Simulation summary

## Ta₂Nb (#139)
MACE-MPA-0 (machine-learned potential) results
lowest optical phonon at the zone centre (negative if imaginary): 125.7 cm⁻¹

## CaAg₂GeS₄ (#23)
rev-vdW-DF2 results
remark: doubtful: it includes the strain energy of another functional's geometry
formation energy: -0.79 eV/atom

## Mg₂YAs₂ (#164)
DFT (PBEsol) results
remark: without LO-TO splitting
highest zone-center phonon frequency: 285 cm-1

## Sc2NbSi2 (P4/mbm)
r2SCAN meta-GGA results
volume: 18.0 Å³/atom